Simulation summary

According to LDA, the (11-20) surface of NiCuSn6 (R-3) (9.3 Å film) (remark: doubtful: it includes the strain energy of another functional's geometry) has a surface energy of 0.9 J/m².

At the HSE level, a (100)-oriented surface of PdFeOTe (P4/nmm, no. 129) (7.7 Å thick layer) (remark: doubtful: it includes the strain energy of another functional's geometry) shows a surface energy of 0.6 J/m².

According to PET-MAD-S 1.6 (machine-learned potential), a (110)-oriented surface of La5Ag4Cu (P4/mmm, no. 123) (5.2 Å thick layer) has a surface energy of 0.8 J/m².

At the HSE level, a (001)-oriented surface of AgBS2 (C2/c, no. 15) (9.2 Å thick layer) shows a surface energy of 0.2 J/m².

At the r²SCAN+SOC level, a (010)-oriented surface of In4AlPSb4 (Imm2, no. 44) (11.2 Å thick layer) (remark: doubtful: it includes the strain energy of another functional's geometry) shows a surface energy of 0.5 J/m².

At the r²SCAN+D3(BJ)-ATM level, the (110) surface of Ta2Ir2AlSb (I-42d) (10.7 Å film) shows a surface energy of 2.6 J/m².

According to MACE-MPA-0 (machine-learned potential), a (100)-oriented surface of NpNi2Ge2 (I4/mmm, no. 139) (6.0 Å thick layer) (remark: not the ground state) has a surface energy of 1.5 J/m².

At the GGA-PBEsol level, a (110)-oriented surface of ZrNb2Mo (P4/mmm, no. 123) (4.6 Å thick layer) shows a surface energy of 2.2 J/m².